First-principles data

a-InGaZnO (In:Ga:Zn = 1:3:6), O atom (bonded to 2 Ga and 2 Zn; 2.80 Å from the defect) at an O vacancy holding one H (charge +1; as H on metal; the missing O was bonded to 2 Ga and 1 Zn; nearest metals Ga at 1.8 Å, Zn at 2.3 Å, Ga at 2.3 Å, Zn at 3.1 Å and Ga at 3.1 Å) | HSE06 on r2SCAN geometries (remark: such values missed their lab check; a learned potential made the glass) | nuclear quadrupole coupling constant C_Q of ¹⁷O -2.31 MHz
a-InGaZnO4 cooled at a rate of 270 × 10¹² K/s, O atom (bonded to 2 Ga and 1 Zn; 3.70 Å from the defect) at interstitial H (charge -1; as H on metal; nearest metals Zn at 1.7 Å, In at 2.0 Å, Zn at 2.1 Å, Ga at 2.7 Å and Ga at 3.4 Å) | LAK on r2SCAN geometries (remark: such values missed their lab check; a learned potential made the glass; usually not the lowest form at this charge) | nuclear quadrupole coupling constant C_Q of ¹⁷O 5.78 MHz
a-InGaZnO (In:Ga:Zn = 1:3:2), O atom (bonded to 2 Ga and 1 Zn; 3.36 Å from the defect) at interstitial H (charge +1; as a hydroxyl; nearest metals Zn at 2.2 Å, Zn at 2.4 Å, Ga at 2.4 Å, Zn at 2.5 Å and Zn at 2.5 Å) | r2SCAN (remark: such values missed their lab check; a learned potential made the glass) | nuclear quadrupole coupling constant C_Q of ¹⁷O 4.47 MHz | asymmetry parameter of the nuclear quadrupole interaction 0.67
amorphous indium-zinc oxide (1:3 In:Zn), O atom (bonded to 1 In and 3 Zn; 2.97 Å from the defect) at an O vacancy (charge +2; the missing O was bonded to 2 In and 2 Zn; nearest metals Zn at 1.8 Å, Zn at 2.4 Å, In at 2.6 Å, Zn at 2.6 Å and In at 2.7 Å) | LAK on r2SCAN geometries (remark: such values missed their lab check; a learned potential made the glass) | nuclear quadrupole coupling constant C_Q of ¹⁷O -2.20 MHz
a-InGaZnO (In:Ga:Zn = 10:1:1), O atom (bonded to 2 In and 1 Ga; 3.16 Å from the defect) at an O vacancy holding one H (charge -1; as H on metal; the missing O was bonded to 3 In; nearest metals Ga at 1.6 Å, In at 2.1 Å, In at 2.1 Å, In at 2.2 Å and In at 3.9 Å) | r2SCAN (remark: such values missed their lab check; a learned potential made the glass; it may ionize in a larger cell; metals trap two of the electrons, and in HSE06 such forms are almost never as stable as charge +1) | nuclear quadrupole coupling constant C_Q of ¹⁷O 6.43 MHz | asymmetry parameter of the nuclear quadrupole interaction 0.12
In2O3 in the amorphous phase, O atom (bonded to 4 In; 3.09 Å from the defect) at an O vacancy holding one H (charge -1; as H on metal; the missing O was bonded to 3 In; nearest metals In at 1.8 Å, In at 1.9 Å, In at 2.2 Å, In at 3.5 Å and In at 3.5 Å) | LAK on r2SCAN geometries (remark: such values missed their lab check; a learned potential made the glass; it may ionize in a larger cell; metals trap two of the electrons, and in HSE06 such forms are almost never as stable as charge +1) | nuclear quadrupole coupling constant C_Q of ¹⁷O -1.98 MHz
a-InGaZnO (In:Ga:Zn = 2:1:2), O atom (bonded to 1 In and 2 Ga; 3.19 Å from the defect) at an O vacancy (charge +2; the missing O was bonded to 2 In and 2 Zn; nearest metals In at 2.4 Å, Zn at 2.7 Å, In at 2.8 Å, Zn at 3.2 Å and In at 3.6 Å) | LAK on r2SCAN geometries (remark: such values missed their lab check; a learned potential made the glass; includes a lasting rearrangement of the glass) | nuclear quadrupole coupling constant C_Q of ¹⁷O 3.95 MHz
a-InGaZnO (In:Ga:Zn = 5:1:6), O atom (bonded to 4 Zn; 3.30 Å from the defect) at interstitial H (charge +1; as a hydroxyl; nearest metals Zn at 2.6 Å, Ga at 2.7 Å, Zn at 2.8 Å, Zn at 2.8 Å and In at 2.9 Å) | HSE06 on r2SCAN geometries (remark: such values missed their lab check; a learned potential made the glass) | nuclear quadrupole coupling constant C_Q of ¹⁷O -1.17 MHz
Ga2O3 in the amorphous phase, O atom (bonded to 3 Ga at 1.81 to 2.06 Å), quenched, defect-free, sample ID 1 | r2SCAN with semicore states (remark: such values missed their lab check; a learned potential made the glass) | nuclear quadrupole coupling constant C_Q of ¹⁷O 5.46 MHz
a-InGaZnO (In:Ga:Zn = 5:1:3), O atom (bonded to 3 In and 1 Zn; 3.17 Å from the defect) at an O vacancy holding one H (charge +1; as H on metal; the missing O was bonded to 3 In and 1 Zn; nearest metals In at 1.9 Å, In at 2.5 Å, In at 2.5 Å, Zn at 2.6 Å and In at 3.3 Å) | LAK on r2SCAN geometries (remark: such values missed their lab check; a learned potential made the glass; includes a lasting rearrangement of the glass) | nuclear quadrupole coupling constant C_Q of ¹⁷O 3.23 MHz
amorphous indium-gallium oxide (2:1 In:Ga), O atom (bonded to 3 Ga; 3.21 Å from the defect) at interstitial H (charge -1; as a hydroxyl; nearest metals Ga at 2.4 Å, In at 2.6 Å, In at 2.6 Å, Ga at 2.8 Å and In at 2.9 Å) | LAK on r2SCAN geometries (remark: such values missed their lab check; a learned potential made the glass; metals trap two of the electrons, and in HSE06 such forms are almost never as stable as charge +1) | nuclear quadrupole coupling constant C_Q of ¹⁷O 5.85 MHz
amorphous indium-zinc oxide (1:2 In:Zn), O atom (neighbours Zn at 1.89 Å (which has 4 O), Zn at 1.89 Å (4 O), In at 2.03 Å (5 O); 2.69 Å from the defect) at an O vacancy holding one H (charge +1; as H on metal; the missing O was bonded to 1 In and 3 Zn; nearest metals Zn at 1.6 Å, Zn at 2.3 Å, In at 2.3 Å, Zn at 2.9 Å and Zn at 3.6 Å) | HSE06 on r2SCAN geometries (remark: such values missed their lab check; a learned potential made the glass; includes a lasting rearrangement of the glass) | nuclear quadrupole coupling constant C_Q of ¹⁷O 5.62 MHz | asymmetry parameter of the nuclear quadrupole interaction 0.25
amorphous In-Ga-Zn oxide (In:Ga:Zn = 3:2:1), O atom (bonded to 2 In and 1 Ga at 1.90 to 2.13 Å), defect-free, quenched sample 1 | r2SCAN (remark: such values missed their lab check; a learned potential made the glass) | nuclear quadrupole coupling constant C_Q of ¹⁷O 4.58 MHz | asymmetry parameter of the nuclear quadrupole interaction 0.21
amorphous In-Ga-Zn oxide (In:Ga:Zn = 1:4:1), O atom (bonded to 1 In and 2 Ga; 2.62 Å from the defect) at an O vacancy (charge +2; the missing O was bonded to 1 In and 2 Ga; nearest metals Ga at 2.1 Å, Ga at 2.3 Å, Ga at 2.5 Å, In at 2.9 Å and Ga at 2.9 Å) | r2SCAN (remark: such values missed their lab check; a learned potential made the glass) | nuclear quadrupole coupling constant C_Q of ¹⁷O 4.94 MHz | asymmetry parameter of the nuclear quadrupole interaction 0.57
a-InGaZnO (In:Ga:Zn = 1:1:4), O atom (bonded to 1 In, 1 Ga and 2 Zn at 1.94 to 2.11 Å), quenched, defect-free, sample ID 1 | r2SCAN (remark: such values missed their lab check; a learned potential made the glass) | nuclear quadrupole coupling constant C_Q of ¹⁷O 2.56 MHz | asymmetry parameter of the nuclear quadrupole interaction 0.57
amorphous gallium-zinc oxide (1:1 Ga:Zn), O atom (bonded to 2 Ga and 1 Zn; 3.11 Å from the defect) at interstitial H (charge +1; as a hydroxyl; nearest metals Ga at 2.3 Å, Zn at 2.3 Å, Ga at 2.4 Å, Ga at 2.6 Å and Zn at 2.8 Å) | HSE06 on r2SCAN geometries (remark: such values missed their lab check; a learned potential made the glass) | nuclear quadrupole coupling constant C_Q of ¹⁷O 4.55 MHz
amorphous indium-gallium oxide (3:1 In:Ga), O atom (bonded to 3 In and 1 Ga at 1.85 to 2.30 Å), quenched, defect-free, sample ID 4 | LAK on r2SCAN geometries (remark: such values missed their lab check; a learned potential made the glass) | nuclear quadrupole coupling constant C_Q of ¹⁷O 2.21 MHz
amorphous indium-gallium oxide (1:1 In:Ga), O atom (bonded to 2 In and 2 Ga; 3.82 Å from the defect) at an O vacancy holding one H (charge +1; as H on metal; the missing O was bonded to 1 In and 2 Ga; nearest metals Ga at 1.8 Å, Ga at 2.2 Å, In at 2.5 Å, Ga at 2.8 Å and In at 3.6 Å) | LAK on r2SCAN geometries (remark: such values missed their lab check; a learned potential made the glass) | nuclear quadrupole coupling constant C_Q of ¹⁷O 2.12 MHz
amorphous gallium-zinc oxide (1:2 Ga:Zn), O atom (bonded to 4 Zn; 3.57 Å from the defect) at interstitial H (charge -1; as a hydroxyl; nearest metals Zn at 2.4 Å, Ga at 2.5 Å, Zn at 2.5 Å, Zn at 2.5 Å and Ga at 3.0 Å) | LAK on r2SCAN geometries (remark: such values missed their lab check; a learned potential made the glass; metals trap two of the electrons, and in HSE06 such forms are almost never as stable as charge +1) | nuclear quadrupole coupling constant C_Q of ¹⁷O 4.46 MHz